DFT results

r2SCAN gives a (0001) slab of NiCuZn3Sb3 (P3m1) (non-spin-polarized) a surface energy per unit area of 0.50 J m-2. r2SCAN predicts that a (10-10) slab of Re3Tc (P63/mmc) has a surface energy per unit area of 2.91 J m-2. r2SCAN gives a (10-13) slab of YCuSn (P63mc) a surface energy per unit area of 1.34 J m-2. r2SCAN gives the (10-10) surface of YCu2 (P6/mmm) a surface energy per unit area of 1.39 J m-2. r2SCAN predicts that a (112) slab of LaIr2B2C (I4/mmm) has a surface energy per unit area of 1.58 J m-2. r2SCAN gives a (0001) slab of Pd2ZnAl2 (P-3m1) a surface energy per unit area of 1.48 J m-2. r2SCAN gives a (01-11) slab of Co2Al3 (P-3m1) a surface energy per unit area of 1.93 J m-2. r2SCAN predicts that a (111) slab of MgCu2-type CeOs2 (same facet, different termination) has a surface energy per unit area of 2.10 J m-2. PBE gives a (311) slab of cubic Laves phase SrPd2 (Fd-3m) a surface energy per unit area of 0.94 J m-2. r2SCAN gives a (111) slab of PtCu3 (Pm-3m) a surface energy per unit area of 1.61 J m-2. r2SCAN gives a (221) slab of Cu3Au-type VIr3 a surface energy per unit area of 3.08 J m-2. PBE predicts that a (110) slab of La2Sb (I4/mmm) has a surface energy per unit area of 0.77 J m-2. r2SCAN gives the (10-17) surface of Mn2(CN2)N (R-3m) a surface energy per unit area of 0.97 J m-2. r2SCAN gives a (0001) slab of Ca4Cu3Zn2P5 (P63/mmc) a surface energy per unit area of 0.58 J m-2. r2SCAN predicts that a (0001) slab of NiCu6Sn2 (P3m1) (non-spin-polarized) has a surface energy per unit area of 1.28 J m-2. r2SCAN gives the (011) surface of Ta2NbAu (Ama2) a surface energy per unit area of 2.44 J m-2.